Computed values

[harmonic transition-state theory on optB88-vdW//rev-vdW-DF2] MoCl5* dissociation to MoCl4* + Cl* on Cl/Mo(110) with an initial coverage of 8.0 Cl atoms/nm², 1.12 nm² cell (remark: the same calculation in rev-vdW-DF2 missed its lab check on clean surfaces' barriers; the barrier may be too high, as the path starts above the reactants' lowest state; the layer rearranges into a higher form than its reference, and a lower one may exist; the barrier may be too low, as DFT didn't follow the whole path; any barrier to entering the layer is left out): log10 of the unblocked reaction probability per gas-surface encounter at 300 °C (no blocking by the layer) = -0.3
[harmonic transition-state theory on r2SCAN+rVV10//rev-vdW-DF2] decomposition of adsorbed SiH2I2 to adsorbed SiH2I and adsorbed I on silicon-terminated tetragonal MoSi2(112) with 16.9 extra silicon atoms preadsorbed per square nanometer, 1.24 nm² cell (remark: the same calculation in rev-vdW-DF2 missed its lab check on clean surfaces' barriers; the layer has a lower arrangement that the search missed; the surface itself rearranges; counts from the reactant's rearranged layer): log10 of the probability of reaction per surface impingement from the gas at 300 °C = -0.9
[harmonic transition-state theory on rev-vdW-DF2] reaction Ru(acac)3* → Ru(CH3C(O)CHC(CH2)O)(acac)2* + H* on Ru(0001) precovered with 5.0 H per nm², 1.59 nm² cell, acac: acetylacetonate (remark: this method missed its lab check on clean surfaces' barriers; the search may have missed a lower arrangement of the layer; any barrier to entering the layer is left out; may be too fast, as any rise to the separated fragments isn't counted): log10 of the unblocked reaction probability per gas-surface encounter at 300 °C (no blocking by the layer) = 0.0
[harmonic transition-state theory on r2SCAN+rVV10//rev-vdW-DF2] bond-breaking step CH3CHCH2* → CH2CHCH2* + H* on oxygen-precovered iridium (211), 3.7 O nm⁻², 1.09 nm² cell (remark: the same calculation in rev-vdW-DF2 missed its lab check on clean surfaces' barriers; the barrier may be too high, as the path starts above the reactants' lowest state; any barrier to entering the layer is left out): log10 of the unblocked reaction probability per gas-surface encounter at 300 °C (no blocking by the layer) = 0.0
[harmonic transition-state theory on r2SCAN+rVV10//rev-vdW-DF2] decomposition of chemisorbed HI into hydrogen and iodine adatoms on Rh(111) pre-covered with 6.0 iodine atoms per nm², 1.01 nm² cell (remark: the same calculation in rev-vdW-DF2 missed its lab check on clean surfaces' barriers; any barrier to entering the layer is left out; the saddle is mainly another motion than the bond's breaking; the slab's lower magnetic state isn't used): log10 of the unblocked reaction probability per gas-surface encounter at 300 °C (no blocking by the layer) = 0.0
[harmonic transition-state theory on rev-vdW-DF2] reaction Cu(P(CH3)3)(acac)* → Cu(acac)* + P(CH3)3* on Al-terminated θ-CuAl2(001), acac: acetylacetonate (remark: this method missed its lab check on barriers; the barrier may be far too high, as the path may not begin at the reactant's lowest pose): log10 of the probability of reaction per surface impingement from the gas at 300 °C = 0.0